Computed values

| compound | system | functional | remark | alloy formation energy referenced to the corresponding HfS2 and HfSe2 sheets [meV atom⁻¹] |
|---|---|---|---|---|
| Hf3Se5S | two-dimensional (2D) nanosheet | optB86b-vdW | doubtful: it includes the strain energy of another functional's geometry | -0.957 |